The reaction O-As(NMe2)2* + H2O → O-As(NMe2)(OH)* + HNMe2 (co-reactant's ligand exchange; following O-H* + As(NMe2)3 → O-As(NMe2)2* + HNMe2; the grafted As is bonded to one O of the surface) on hydroxylated α-cristobalite SiO2(101) (single silanols, 4.9 OH/nm²) (1.63 nm² cell) was studied in rev-vdW-DF2//r2SCAN+rVV10 (remark: not checked against measurements; includes a rearrangement after desorption), where its desorption energy of the gaseous product equals -0.09 eV.

Within r2SCAN+rVV10, the reaction NH2* + H* → NH* + H2(g) (elimination from an adsorbed fragment; the group's H leaves with the other site's H) at two bonded surface atoms (Al-NH2 and N-H) on otherwise clean (10-10)-oriented AlN surface (1.23 nm² cell) (remark: not checked against measurements; other bonds change too; the path's product lies well above the lowest; the surface rearranged as it relaxed) is found to have a desorption energy of the gaseous product of 0.13 eV.